compound & symmetry & case & method & remark & electron affinity (EA) [eV] \\
\hline
AgMg2AlTe4 & I-42m & (001) facet, a half-occupied layer of Mg termination above 2 Te, from the bulk band edges & r2SCAN+rVV10 & - & 4.22 \\
SbAsO4 & P2_1/m & (011) facet, a half-occupied layer of O termination above AsO, a half-occupied layer of O and Sb, from the bulk band edges & DFT-HSE06 & - & 4.62 \\
orthorhombic barium metaniobate & C222_1 & (001) facet, 3 O termination above 2 Nb, from the bulk band edges & DFT-HSE06 & - & 3.31 \\
KBi2CuS4 & Cmc2_1 & (110) facet, S termination above K, from the bulk band edges & DFT-r2SCAN & - & 3.70 \\
strontium trisulfide & P-42_1m & (100) facet, S termination above SrS, from the bulk band edges & DFT-HSE06 & - & 3.70 \\
GeV4S8 & I-4m2 & (110) facet, 2 S termination above 2 S and 2 V, from the bulk band edges & DFT-r2SCAN & - & 5.15 \\
Rb2BiMoO4(PO4) & Ibca & (011) surface, ending in Rb over BiO, from the bulk band edges & DFT-r2SCAN & - & 1.62 \\
Ba2Pd(PO4)2 & C2/m & (11-1) facet, O termination above P, O, O, O and Ba, from the bulk band edges & DFT-r2SCAN & - & 6.17 \\
Ag2Cu(NO3)4 & P-1 & (001) facet, O (out of NO) termination above O (out of NO), a half-occupied layer of O, N (out of NO), N, 2 O, Ag, Cu, Ag, 2 O, N, NO, 4 O, NO, O, NO and O, from the bulk band edges & DFT-HSE06 & - & 5.31 \\
RbTbS2 & R-3m & (0001) facet, a half-occupied layer of Rb termination above S, from the bulk band edges & DFT-HSE06 & 4f levels left out & -0.95 \\
Sr2MgRhO6 & I4/m & (110) surface, ending in Sr2O2 over O, from the bulk band edges & DFT-HSE06 & - & 4.20 \\
Mn3Nb(PO4)4 & P1 & (101) facet, O termination above O and O, from the bulk band edges & DFT-HSE06 & - & 6.05 \\